Calculated properties

- La4SiAs2Se in P2/m, neutral La vacancy, site 2n at 0.25 0.5 0.25, La-rich: r2SCAN+rVV10 defect formation energy (no ionic relaxation) 6.44 eV
- MgS in F-43m, Mn on Mg's site: r2SCAN with HSE06 band edges unpaired electron number in the q = +1 state 4, unpaired electron number in the q = 0 state 5
- tetragonal AsBaFZn in P4/nmm, (102)-oriented surface, top layer ZnF, then BaAs, from the bulk band edges: r2SCAN meta-GGA electron affinity 2.93 eV
- monoclinic Si4U2W3 in P21/c, (100)-oriented surface, top layer Si, then U: r2SCAN meta-GGA change in distance of the outermost Si atoms from the slab midplane on relaxation 0.00 Å
- Zn2SiO4-III in Pnma: r2SCAN meta-GGA shortest Si–O bond length 1.63 Å, shortest Zn–O bond length 1.96 Å
- trigonal Au2BaCaIn2 in P-3m1, (10-10)-oriented surface, top layer a half-occupied layer of BaCa, then AuIn: r2SCAN meta-GGA surface energy 0.91 J m-2
- monoclinic MnNa2O8S2 in C2/c, (11-1)-oriented surface, top layer a half-occupied layer of O, then MnO3: r2SCAN+U change in distance of the outermost O atoms from the slab midplane on relaxation -0.12 Å
- hematite (diiron trioxide): r2SCAN+U net magnetization 0.00 μ_B/atom; vs measured: saturation moment per atom = 0.002 μB (α (hematite), in a saturating field, along perpendicular to [111], weak ferromagnetic moment of canted antiferromagnet)
- Ba2TiS4 in P21/m, F on S's site, site 4f at -0.01 0.01 0.72: HSE06 hybrid DFT (remark: further charges may be stable) (0/1+) thermodynamic transition level above the valence band edge 2.30 eV, (0/1+) thermodynamic transition level below the conduction band edge 1.00 eV
- cubic Fe4P12Tb in Im-3, (110)-oriented surface, top layer 2 P, then Fe2P2 and, on the other side, top layer P, then 2 P: r2SCAN meta-GGA averaged surface energy E_surf 1.64 J m-2, isotropic part of the mean tensile surface stress -0.3 N/m
- alpha-SnO in P4/nmm, interstitial H next to interstitial H: HSE06 hybrid DFT pairing energy (Fermi level at the valence band maximum, energy released on pairing) 0.21 eV, pairing energy (Fermi level in the middle of the gap, energy released on pairing) 0.67 eV, pairing energy (Fermi level at the conduction band minimum, energy released on pairing) 1.28 eV, pairing energy (neutral defects, energy released on pairing) 1.28 eV
- hexagonal Ag2F6Hf in P-62m, sulfur on the fluorine site, on the 3g position, fractional coordinates 0.66, 0, 0.5: r2SCAN with HSE06 band edges (remark: further charges may be stable) emission FWHM at 300 K for hole capture in charge state -1 0.48 eV
- monoclinic CdCu2GeSSe3 in Cm, iron on the copper site: r2SCAN with HSE06 band edges (0/1+) thermodynamic transition level above the valence band edge 0.92 eV, (0/1+) thermodynamic transition level below the conduction band edge 0.10 eV
- hexagonal AuCaSb in P63mc, (10-12)-oriented surface, top layer a half-occupied layer of Au, then Sb: r2SCAN meta-GGA vacuum work function 3.80 eV
- cubic Y2O3 in Ia-3, Si on Y's site next to Si on Y's site: HSE06 hybrid DFT (remark: the host may rearrange around Si_Y–Si_Y(+4)) pairing energy (Fermi level at the host's own trapped hole's level, energy released on pairing) 0.23 eV
- triclinic P2PtSi3 in P1, hydrogen at an interstitial site: DD-RSH-CAM (0/1+) thermodynamic transition level above the valence band edge 0.79 eV, (0/1+) thermodynamic transition level below the conduction band edge 0.01 eV